rMS-RPBEl run on TiPd3 [I4/mmm, No. 139] finished: density of states within about 0.4 eV of the Fermi energy = 0.618 states/eV per atom
HSE06+D3 run on SiSbTe3 [R-3], sheet, 2 layers finished: ionization potential = 5.08 eV